DFT results

MoSe8Ta2W (space group P3m1, no. 156), substitutional I on the Se site (site 1 of 8), 1 in every 24 substituted
functional: HSE06+D3(BJ)
substitutional energy: 0.0 eV